DFT results

* gaseous TaH5⁻, doublet, anion of: tantalum pentahydride: ωB97X-D3(BJ) length of the shortest bond between central Ta and ligand H 1.798 Å, center-to-ligand d$_{max}$(Ta–H) 1.842 Å, narrowest H–Ta–H angle 71 degrees, widest H–Ta–H angle 141 degrees